Calculated properties

crystal & space group & functional & volume [A^3/atom] \\
\hline
IrRuSi$_2$ & Pmn2$_1$, No. 31 & PET-OMat-S (machine-learned potential) & 13.9 \\